Crystal & Case & Theory & Remark & ¹⁷O quadrupolar coupling constant C_Q [MHz] & η (EFG) \\
\hline
low-density a-InGaZnO4 model with ρ = 5.53 g·cm⁻³ & O atom (bonded to 2 In and 1 Zn; to 3 In and 1 Zn without the defect; 3.60 Å from the defect) at interstitial H (charge -1; as a hydroxyl; nearest metals Zn at 2.3 Å, In at 2.6 Å, Zn at 2.9 Å, In at 2.9 Å and Ga at 2.9 Å) & r2SCAN & such values missed their lab check; a learned potential made the glass; metals trap two of the electrons, and in HSE06 such forms are almost never as stable as charge +1 & 4.24 & 0.34 \\